Simulation summary

When the (110) surface of Au2CuSn4 in C2/m (3.9 Å film) is calculated with DFT-r2SCAN, the mean nearest-neighbour (NN) spacing is 2.606 angstrom, the z_max − z_min of the slab's atomic positions is 2.885 angstrom and the minimum nearest-neighbour distance is 2.501 angstrom. We ran DFT-PBEsol on the (100) surface of BaFeSi3 in I4mm (12.7 Å film) (remark: doubtful) and found that its mean nearest-neighbour (NN) spacing is 2.489 angstrom, its z_max − z_min of the slab's atomic positions is 11.18 angstrom and its minimum nearest-neighbour distance is 2.220 angstrom.